When an O atom (bonded to 3 Ga; 2.89 Å from the defect) at an O vacancy holding one H (charge -1; as H on metal; the missing O was bonded to 2 In and 1 Ga; nearest metals Zn at 1.5 Å, In at 1.9 Å, Zn at 2.1 Å, Zn at 2.6 Å and Ga at 3.0 Å) in amorphous InGaZnO4 (cooled at 270 K/ps) is calculated with r2SCAN (remark: not checked against measurements; a learned potential made the glass; metals trap two of the electrons, and in HSE06 such forms are almost never as stable as charge +1; includes a lasting rearrangement of the glass; without the cell's charged background, about 0.2 eV higher per unit of positive charge; with the core hole its sign may differ), the initial-state O 1s binding-energy shift (relative to its element's mean in the defect-free film) is 0.25 eV and the initial-state O 1s binding-energy shift (relative to the same atom without the defect) is 0.15 eV.